Simulation summary

* ScInAl₂N₄ (P2/m, monoclinic): PBEsol polycrystalline shear modulus in the Voigt-Reuss-Hill approximation 146.6 GPa, Young's modulus (Voigt–Reuss–Hill average) 360.7 GPa
* Zn₄SSeTe₂ (P4̄2m, tetragonal): PET-OMat-S (machine-learned potential) (remark: without LO-TO splitting) highest phonon wavenumber at q = 0 (without LO–TO splitting) 246 1/cm